Relaxed structures from a DFT study of an ordered monolayer of the thiol C7H8S (R-SH → RS* + H*, R = benzyl, H* on a surface anion) on bare monoclinic HfO2(001)

They can include metastable forms, forms that only their symmetry keeps from distorting, and reference structures, such as a clean host or a free molecule. Many lattices were held, and may come from another functional. Learned potentials proposed many of the starting structures, and made any amorphous part.

A slab (14 C, 16 H, 16 Hf, 32 O and 2 S atoms), relaxed in rev-vdW-DF2 with the first 12 atoms held:
80
Lattice="-5.0895 5.1842 0 -5.0895 -5.1842 0 0 0 36" pbc="T T F"
O -6.136 -1.498 1
O -6.136 3.686 1
O -8.889 1.035 1.263
O -3.799 1.035 1.263
Hf -7.373 -0.235 1.895
Hf -2.283 -0.235 1.895
Hf -4.983 -2.785 2.099
Hf -4.983 2.399 2.099
O -8.629 -1.515 2.667
O -3.539 -1.515 2.667
O -6.546 1.299 2.998
O -1.456 1.299 2.998
O -6.239 -1.215 3.569
O -6.239 3.969 3.569
O -4.235 -3.563 4.021
O -4.235 1.622 4.021
Hf -7.694 -2.376 4.46
Hf -2.605 -2.376 4.461
Hf -5.433 0.216 4.832
Hf -0.344 0.216 4.832
O -8.906 -0.971 5.248
O -3.816 -0.971 5.247
O -7.011 1.293 5.752
O -1.921 1.293 5.751
O -6.558 -1.361 6.148
O -1.469 -1.361 6.148
O -4.687 -4.27 6.731
O -4.688 0.915 6.731
Hf -8.096 -0.23 7.077
Hf -3.006 -0.229 7.077
Hf -5.872 -2.821 7.498
Hf -5.873 2.364 7.498
O -4.193 -1.683 7.843
O -4.192 3.501 7.843
O -7.403 1.244 8.405
O -2.314 1.244 8.404
O -6.962 -1.281 8.768
O -1.872 -1.281 8.768
O -5.112 -3.458 9.434
O -5.112 1.726 9.435
Hf -3.478 -2.298 9.761
Hf -3.478 2.886 9.761
Hf -6.234 0.149 10.026
Hf -1.142 0.148 10.026
O -4.572 -0.831 10.437
O -4.57 4.354 10.436
O -7.711 1.366 10.953
O -2.62 1.364 10.952
H -5.478 -2.857 11.923
H -7.791 1.308 11.926
H -2.7 1.306 11.925
H -5.475 2.33 11.918
S -7.188 -1.147 12.06
S -2.095 -1.146 12.06
C -5.852 -2.202 12.729
C -5.849 2.981 12.727
H -5.014 -1.53 12.983
H -5.011 3.651 12.983
H -4.599 -4.423 13.573
H -4.577 0.773 13.576
C -6.23 -3.041 13.927
C -6.226 2.136 13.921
C -5.434 -4.158 14.232
C -5.419 1.028 14.23
H -2.843 -1.883 14.54
H -7.918 -1.855 14.556
C -7.292 -2.722 14.782
C -7.298 2.441 14.769
C -5.667 0.255 15.362
C -0.593 0.258 15.367
H -5.029 -0.605 15.585
H -5.054 4.575 15.586
C -7.549 1.665 15.905
C -2.455 1.69 15.92
C -6.736 0.573 16.206
C -1.653 0.588 16.217
H -3.306 -3.272 16.55
H -3.295 1.949 16.571
H -6.938 -0.04 17.088
H -1.857 -0.021 17.101

A slab (14 C, 16 H, 16 Hf, 32 O and 2 S atoms), relaxed in rev-vdW-DF2 with the first 12 atoms held:
80
Lattice="5.0895 0 0 0 10.3684 0 0 0 36" pbc="T T F"
O 4.043 3.686 1
O 4.043 8.87 1
O 1.29 1.035 1.263
O 1.29 6.219 1.263
Hf 2.806 4.949 1.895
Hf 2.806 10.133 1.895
Hf 0.106 2.399 2.099
Hf 0.106 7.583 2.099
O 1.55 3.67 2.667
O 1.55 8.854 2.667
O 3.633 1.3 2.998
O 3.633 6.484 2.998
O 3.936 3.968 3.575
O 3.943 9.157 3.567
O 0.848 1.632 4.024
O 0.853 6.811 4.024
Hf 2.483 2.806 4.464
Hf 2.481 8.005 4.458
Hf 4.745 0.221 4.834
Hf 4.746 5.402 4.829
O 1.272 4.209 5.248
O 1.293 9.439 5.221
O 3.162 1.296 5.764
O 3.169 6.486 5.754
O 3.622 9.017 6.14
O 3.615 3.819 6.171
O 0.394 0.918 6.747
O 0.398 6.086 6.712
Hf 2.069 4.934 7.082
Hf 2.096 10.167 7.074
Hf 4.301 2.364 7.532
Hf 4.286 7.533 7.46
O 0.916 8.648 7.734
O 0.9 3.489 7.862
O 2.778 1.244 8.432
O 2.752 6.414 8.401
O 3.212 3.914 8.82
O 3.249 9.089 8.781
O 0.004 6.856 9.351
O 5.085 1.719 9.469
Hf 1.593 8.017 9.612
Hf 1.607 2.907 9.798
Hf 3.985 0.151 10.08
Hf 3.916 5.376 10.079
O 0.494 4.387 10.434
O 0.631 9.523 10.364
O 2.543 1.421 10.989
O 2.771 6.952 10.985
H 3.201 7.615 11.628
H 2.636 1.638 11.942
S 3.081 4.061 12.118
H 1.386 5.731 12.434
S 3.766 9.419 12.38
H 1.369 9.805 12.476
C 1.861 5.006 13.112
C 2.148 9.657 13.231
H 4.216 6.463 13.271
H 0.34 1.296 13.399
H 1.088 4.296 13.437
H 1.958 8.689 13.73
C 1.08 1.344 14.205
C 3.644 6.468 14.202
C 2.11 0.394 14.252
C 2.468 5.712 14.3
C 0.946 2.302 15.212
H 0.107 3.003 15.174
H 5.004 7.835 15.161
C 3.027 0.447 15.312
C 4.1 7.232 15.276
H 3.847 10.094 15.348
C 1.795 5.696 15.53
H 0.874 5.12 15.627
C 2.9 1.409 16.312
C 1.854 2.336 16.27
C 3.412 7.218 16.49
C 2.262 6.437 16.617
H 3.624 1.437 17.13
H 1.755 3.085 17.059
H 3.771 7.815 17.333
H 1.713 6.414 17.561

A slab (14 C, 16 H, 16 Hf, 32 O and 2 S atoms), relaxed in rev-vdW-DF2 with the first 12 atoms held:
80
Lattice="10.179 0 0 0 5.1842 0 0 0 36" pbc="T T F"
O 4.043 3.686 1
O 9.132 3.686 1
O 1.29 1.035 1.263
O 6.38 1.035 1.263
Hf 2.806 4.949 1.895
Hf 7.896 4.949 1.895
Hf 0.106 2.399 2.099
Hf 5.196 2.399 2.099
O 1.55 3.67 2.667
O 6.64 3.67 2.667
O 3.633 1.3 2.998
O 8.723 1.3 2.998
O 3.939 3.972 3.57
O 9.029 3.972 3.57
O 0.853 1.621 4.024
O 5.942 1.622 4.025
Hf 2.485 2.805 4.459
Hf 7.575 2.805 4.459
Hf 4.742 0.217 4.835
Hf 9.831 0.217 4.835
O 1.269 4.208 5.259
O 6.359 4.208 5.259
O 3.17 1.292 5.737
O 8.259 1.292 5.737
O 3.623 3.825 6.146
O 8.713 3.825 6.147
O 0.394 0.912 6.752
O 5.483 0.911 6.753
Hf 2.079 4.946 7.078
Hf 7.169 4.947 7.077
Hf 4.334 2.398 7.499
Hf 9.424 2.398 7.5
O 0.911 3.496 7.87
O 6.003 3.494 7.868
O 2.762 1.295 8.364
O 7.852 1.295 8.365
O 3.219 3.944 8.761
O 8.309 3.944 8.762
O 5.008 1.799 9.507
O 10.099 1.797 9.508
Hf 1.705 2.749 9.785
Hf 6.794 2.75 9.785
Hf 3.84 0.215 10.042
Hf 8.93 0.215 10.043
O 0.598 4.458 10.462
O 5.688 4.462 10.456
H 1.217 0 10.815
H 6.307 0.003 10.809
O 2.321 1.197 10.878
O 7.409 1.197 10.877
S 3.033 3.865 11.975
S 8.116 3.865 11.976
H 0.12 2.811 12.222
H 5.22 2.823 12.216
H 3.858 1.678 12.57
H 8.929 1.677 12.579
C 4.251 2.697 12.721
C 9.328 2.694 12.726
H 0.837 4.473 13.912
H 5.855 4.555 13.903
C 4.37 3.009 14.185
C 9.448 3.01 14.189
C 0.177 3.982 14.634
C 5.229 4.025 14.628
H 2.917 1.522 14.776
H 7.909 1.609 14.775
C 3.585 2.319 15.119
C 8.618 2.369 15.119
C 0.249 4.312 15.987
C 5.297 4.351 15.981
H 0.961 5.07 16.323
H 5.968 5.146 16.315
C 3.653 2.644 16.474
C 8.69 2.7 16.473
C 4.505 3.664 16.906
C 9.593 3.674 16.908
H 3.035 2.102 17.193
H 8.036 2.198 17.189
H 4.553 3.925 17.967
H 9.646 3.937 17.967

A slab (14 C, 16 H, 24 Hf, 48 O and 2 S atoms), relaxed in rev-vdW-DF2 with the first 18 atoms held:
104
Lattice="-10.179 5.1842 0 -5.0895 -5.1842 0 0 0 36" pbc="T T F"
O -11.226 -1.498 1
O -6.136 -1.498 1
O -11.226 3.686 1
O -13.978 1.035 1.263
O -8.889 1.035 1.263
O -3.799 1.035 1.263
Hf -12.462 -0.235 1.895
Hf -7.373 -0.235 1.895
Hf -2.283 -0.235 1.895
Hf -4.983 -2.785 2.099
Hf -10.072 2.399 2.099
Hf -4.983 2.399 2.099
O -8.629 -1.515 2.667
O -3.539 -1.515 2.667
O -8.629 3.67 2.667
O -6.546 -3.885 2.998
O -11.635 1.299 2.998
O -6.546 1.299 2.998
O -11.338 -1.222 3.579
O -6.243 -1.221 3.586
O -11.332 3.976 3.569
O -4.228 -3.582 4.003
O -9.31 1.608 3.995
O -4.218 1.591 4.004
Hf -7.692 -2.397 4.467
Hf -2.604 -2.385 4.459
Hf -7.707 2.808 4.464
Hf -5.442 -4.958 4.843
Hf -10.516 0.224 4.808
Hf -5.423 0.212 4.838
O -8.927 -1.012 5.259
O -3.849 -1.026 5.304
O -8.943 4.177 5.303
O -12.088 1.267 5.687
O -7.004 1.284 5.73
O -7.019 -3.905 5.761
O -1.469 -1.361 6.127
O -11.673 -1.368 6.18
O -6.573 -1.369 6.188
O -4.653 -4.171 6.71
O -9.733 0.958 6.669
O -4.673 0.955 6.715
Hf -8.13 -0.269 7.071
Hf -13.166 -0.178 7.077
Hf -3.007 -0.248 7.093
Hf -5.928 2.338 7.476
Hf -10.84 2.435 7.497
Hf -5.848 -2.776 7.572
O -9.372 -1.677 7.867
O -4.271 -1.549 8.005
O -9.301 3.699 7.996
O -12.451 1.349 8.273
O -7.468 1.261 8.314
O -7.432 -3.924 8.434
O -1.797 -1.271 8.684
O -7.025 -1.275 8.851
O -12.044 -1.218 8.915
O -10.104 1.737 9.379
O -5.06 -3.518 9.464
O -5.155 1.57 9.478
Hf -3.257 -2.591 9.663
Hf -8.629 -2.4 9.691
Hf -8.674 3.091 9.971
Hf -1.29 0.174 10.083
Hf -6.672 0.407 10.078
Hf -11.136 0.15 10.154
O -9.351 -0.825 10.535
O -9.995 4.31 10.795
O -2.945 -0.902 10.875
O -12.469 1.442 10.874
O -7.819 1.599 10.99
O -7.451 -3.463 11.094
H -3.606 -0.65 11.563
H -7.049 -2.9 11.808
S -5.815 -1.038 11.995
S -12.069 -1.171 12.153
H -11.676 2.588 12.717
H -13.316 0.786 12.892
C -12.609 0.104 13.382
H -6.658 0.796 13.367
C -5.901 0.014 13.524
C -11.053 2.095 13.464
H -5.206 2.631 13.538
H -9.63 3.693 13.507
C -4.563 0.596 13.875
C -11.41 0.823 13.932
C -4.381 1.983 13.852
C -9.891 2.718 13.919
C -8.243 -2.642 14.208
H -8.139 -1.555 14.19
H -13.118 -0.451 14.183
C -3.486 -0.227 14.244
H -3.612 -1.315 14.264
H -6.252 -0.66 14.32
C -7.175 -3.464 14.574
C -2.254 0.331 14.588
H -6.21 -3.031 14.853
H -1.427 -0.323 14.876
C -10.599 0.211 14.899
C -9.076 2.092 14.864
H -8.16 2.577 15.214
H -10.872 -0.776 15.286
C -9.442 0.839 15.363
H -8.823 0.348 16.119

A slab (14 C, 16 H, 24 Hf, 48 O and 2 S atoms), relaxed in rev-vdW-DF2 with the first 18 atoms held:
104
Lattice="-10.179 5.1842 0 -5.0895 -5.1842 0 0 0 36" pbc="T T F"
O -11.226 -1.498 1
O -6.136 -1.498 1
O -11.226 3.686 1
O -13.978 1.035 1.263
O -8.889 1.035 1.263
O -3.799 1.035 1.263
Hf -12.462 -0.235 1.895
Hf -7.373 -0.235 1.895
Hf -2.283 -0.235 1.895
Hf -4.983 -2.785 2.099
Hf -10.072 2.399 2.099
Hf -4.983 2.399 2.099
O -8.629 -1.515 2.667
O -3.539 -1.515 2.667
O -8.629 3.67 2.667
O -6.546 -3.885 2.998
O -11.635 1.299 2.998
O -6.546 1.299 2.998
O -11.339 -1.212 3.595
O -6.246 -1.212 3.571
O -11.325 3.958 3.568
O -4.211 -3.588 3.996
O -9.317 1.607 4.011
O -4.236 1.623 4.008
Hf -7.712 -2.364 4.454
Hf -2.6 -2.385 4.458
Hf -7.697 2.797 4.481
Hf -5.413 -4.976 4.817
Hf -10.517 0.22 4.848
Hf -5.449 0.236 4.826
O -3.823 -0.967 5.223
O -8.93 -0.988 5.282
O -8.925 4.164 5.302
O -6.994 -3.887 5.718
O -12.09 1.292 5.76
O -7.013 1.296 5.753
O -6.581 -1.34 6.142
O -11.654 -1.358 6.218
O -1.468 -1.359 6.154
O -4.649 -4.227 6.663
O -9.736 0.971 6.726
O -4.673 0.953 6.703
Hf -3.022 -0.23 7.037
Hf -13.181 -0.22 7.105
Hf -8.106 -0.241 7.127
Hf -5.903 -2.826 7.412
Hf -10.932 2.383 7.522
Hf -5.846 2.361 7.567
O -4.246 -1.659 7.782
O -9.281 -1.667 7.925
O -9.357 3.644 7.993
O -7.405 -3.93 8.326
O -7.337 1.186 8.428
O -12.458 1.253 8.415
O -6.921 -1.346 8.816
O -1.935 -1.278 8.769
O -12.092 -1.272 8.878
O -5.04 -3.595 9.283
O -10.114 1.684 9.407
O -5.048 1.647 9.47
Hf -3.524 -2.349 9.617
Hf -8.479 -2.42 9.872
Hf -8.654 2.987 9.901
Hf -1.207 0.233 9.962
Hf -6.21 0.111 10.067
Hf -11.237 0.151 10.086
O -9.671 -0.908 10.501
O -4.53 -0.939 10.482
O -9.94 4.236 10.704
O -2.501 1.269 10.945
O -7.635 1.455 10.979
O -12.505 1.795 11
H -7.743 1.335 11.948
H -5.355 -2.748 11.957
H -12.653 1.684 11.959
S -7.219 -1.2 12.071
S -12.405 -0.893 12.123
H -5.54 2.643 12.13
C -5.907 -2.276 12.782
H -5.123 -4.873 12.896
C -11.166 -1.986 12.914
H -5.206 -1.59 13.288
H -10.416 -1.329 13.387
C -5.871 -4.629 13.659
C -6.403 -3.334 13.734
H -4.844 1.062 13.941
C -6.656 2.243 13.933
H -8.578 3.2 14.151
C -5.842 1.187 14.374
C -1.195 -0.443 14.543
C -7.937 2.379 14.482
H -10.96 3.733 14.452
C -7.35 -3.057 14.728
H -7.79 -2.059 14.784
C -6.284 0.313 15.364
C -2.136 -0.156 15.535
C -8.389 1.489 15.462
C -2.658 1.136 15.628
H -5.634 -0.499 15.701
C -7.561 0.461 15.913
H -9.388 1.613 15.886
H -2.458 -0.933 16.232
H -3.399 1.371 16.397
H -7.909 -0.226 16.688

A slab (14 C, 16 H, 24 Hf, 48 O and 2 S atoms), relaxed in rev-vdW-DF2 with the first 18 atoms held:
104
Lattice="-10.179 5.1842 0 -5.0895 -5.1842 0 0 0 36" pbc="T T F"
O -11.226 -1.498 1
O -6.136 -1.498 1
O -11.226 3.686 1
O -13.978 1.035 1.263
O -8.889 1.035 1.263
O -3.799 1.035 1.263
Hf -12.462 -0.235 1.895
Hf -7.373 -0.235 1.895
Hf -2.283 -0.235 1.895
Hf -4.983 -2.785 2.099
Hf -10.072 2.399 2.099
Hf -4.983 2.399 2.099
O -8.629 -1.515 2.667
O -3.539 -1.515 2.667
O -8.629 3.67 2.667
O -6.546 -3.885 2.998
O -11.635 1.299 2.998
O -6.546 1.299 2.998
O -11.326 -1.23 3.566
O -6.242 -1.222 3.601
O -11.337 3.982 3.566
O -4.242 -3.556 4.014
O -9.307 1.612 3.993
O -4.218 1.588 4.011
Hf -7.69 -2.4 4.482
Hf -2.62 -2.363 4.456
Hf -7.695 2.806 4.451
Hf -5.458 -4.943 4.835
Hf -10.507 0.219 4.8
Hf -5.406 0.201 4.858
O -8.905 4.246 5.215
O -8.915 -1.008 5.256
O -3.841 -1.023 5.333
O -12.082 1.302 5.715
O -6.99 1.287 5.744
O -7.025 -3.901 5.782
O -1.472 -1.336 6.113
O -11.661 -1.363 6.155
O -6.574 -1.375 6.232
O -9.742 0.934 6.634
O -4.674 -4.203 6.737
O -4.654 0.947 6.729
Hf -13.198 -0.218 7.037
Hf -8.128 -0.253 7.079
Hf -2.98 -0.245 7.166
Hf -10.953 2.385 7.403
Hf -5.901 2.339 7.455
Hf -5.848 -2.803 7.627
O -9.265 3.502 7.75
O -9.371 -1.651 7.869
O -4.245 -1.581 8.025
O -12.473 1.252 8.316
O -7.461 1.287 8.343
O -7.419 -3.928 8.49
O -1.746 -1.345 8.721
O -12.047 -1.269 8.884
O -7.036 -1.223 8.912
O -10.098 1.541 9.228
O -5.096 1.53 9.413
O -5.055 -3.496 9.519
Hf -3.228 -2.61 9.694
Hf -8.623 -2.393 9.704
Hf -8.635 2.857 9.66
Hf -11.182 0.159 10.089
Hf -6.553 0.415 10.13
Hf -1.158 0.165 10.325
O -9.717 4.213 10.487
O -9.54 -0.927 10.609
O -3.051 -0.867 10.796
O -12.444 1.382 10.928
O -7.678 1.707 10.997
O -7.467 -3.326 11.107
H -3.518 -0.699 11.646
H -7.024 -2.8 11.82
S -5.828 -0.815 12.201
S -0.828 0.358 12.827
H -7.327 3.249 12.755
H -10.114 -1.024 12.943
H -9.665 3.525 12.854
C -12.27 -0.896 13.066
C -10.968 -0.38 13.16
H -7.515 0.561 13.248
C -13.377 -0.12 13.442
H -3.84 0.564 13.406
C -9.665 4.455 13.437
C -6.603 0.071 13.619
C -10.767 0.932 13.607
H -9.752 1.333 13.687
C -13.157 1.188 13.887
C -11.867 1.713 13.964
C -4.35 1.199 14.133
H -3.838 -3.375 14.155
H -6.914 -0.725 14.316
C -5.726 1.073 14.34
H -11.729 2.744 14.299
H -9.947 4.199 14.475
H -7.608 -3.015 14.695
C -8.686 -3.064 14.868
C -6.338 1.896 15.3
H -7.416 1.815 15.471
C -9.304 -2.248 15.814
C -5.591 2.821 16.028
H -8.72 -1.526 16.39
H -11.178 -1.723 16.76

A slab (14 C, 16 H, 24 Hf, 48 O and 2 S atoms), relaxed in rev-vdW-DF2 with the first 18 atoms held:
104
Lattice="-10.179 5.1842 0 -5.0895 -5.1842 0 0 0 36" pbc="T T F"
O -11.226 -1.498 1
O -6.136 -1.498 1
O -11.226 3.686 1
O -13.978 1.035 1.263
O -8.889 1.035 1.263
O -3.799 1.035 1.263
Hf -12.462 -0.235 1.895
Hf -7.373 -0.235 1.895
Hf -2.283 -0.235 1.895
Hf -4.983 -2.785 2.099
Hf -10.072 2.399 2.099
Hf -4.983 2.399 2.099
O -8.629 -1.515 2.667
O -3.539 -1.515 2.667
O -8.629 3.67 2.667
O -6.546 -3.885 2.998
O -11.635 1.299 2.998
O -6.546 1.299 2.998
O -11.332 -1.228 3.58
O -6.241 -1.219 3.58
O -11.333 3.98 3.562
O -4.233 -3.568 4.002
O -9.31 1.612 4.007
O -4.226 1.593 4.015
Hf -2.606 -2.378 4.448
Hf -7.687 -2.404 4.464
Hf -7.7 2.809 4.472
Hf -5.448 -4.946 4.837
Hf -10.498 0.208 4.808
Hf -5.43 0.206 4.848
O -8.91 -1.014 5.262
O -3.849 -1.024 5.31
O -8.919 4.22 5.255
O -12.066 1.279 5.68
O -7.04 -3.912 5.759
O -7.017 1.272 5.759
O -1.474 -1.355 6.109
O -11.676 -1.383 6.192
O -6.556 -1.377 6.165
O -4.668 -4.175 6.7
O -9.752 0.912 6.689
O -4.697 0.925 6.747
Hf -13.165 -0.156 7.046
Hf -8.118 -0.289 7.083
Hf -3.001 -0.243 7.098
Hf -10.887 2.41 7.433
Hf -5.949 2.311 7.516
Hf -5.823 -2.738 7.589
O -9.37 -1.727 7.838
O -9.286 3.649 7.867
O -4.219 -1.568 8.032
O -12.514 1.408 8.214
O -7.556 1.293 8.361
O -7.426 -3.921 8.452
O -1.756 -1.26 8.687
O -6.979 -1.289 8.773
O -12.025 -1.171 8.96
O -10.157 1.744 9.351
O -5.035 -3.515 9.475
O -5.235 1.592 9.511
Hf -8.619 -2.471 9.631
Hf -3.218 -2.634 9.699
Hf -8.688 3.062 9.803
Hf -1.227 0.155 10.084
Hf -11.018 0.133 10.227
Hf -6.894 0.399 10.165
O -8.942 -0.633 10.333
O -9.851 4.336 10.74
O -12.521 1.227 10.862
O -2.764 -1.005 10.962
O -7.431 -3.475 11.067
O -7.769 1.856 11.064
H -6.989 -2.869 11.725
H -3.262 -0.806 11.784
S -5.789 -1.06 11.921
S -10.827 -0.911 12.462
H -13.223 -0.452 12.739
H -9.257 2.665 13.178
H -6.016 0.951 13.312
C -12.389 -0.636 13.43
C -5.599 -0.053 13.477
H -9.168 -3.011 13.848
C -4.15 0.013 13.884
H -3.894 -2.136 13.999
H -12.224 0.283 14.018
C -3.511 1.253 14.022
C -8.622 2.488 14.05
C -3.407 -1.161 14.105
H -6.219 -0.55 14.239
C -7.572 3.373 14.327
C -7.244 -3.87 14.359
C -2.05 -1.098 14.422
H -6.76 -2.895 14.464
C -1.416 0.143 14.542
H -9.654 0.68 14.602
H -11.658 3.166 14.571
H -5.441 -4.996 14.786
C -8.85 1.374 14.862
C -6.758 3.122 15.443
H -11.019 -1.382 15.668
C -8.035 1.135 15.969
C -6.986 2.014 16.259
H -8.214 0.266 16.607
H -6.344 1.835 17.125
